With GGA-PBEsol, we obtain for cubic VRh (space group No. 221) an energy of formation of -0.16 eV per atom.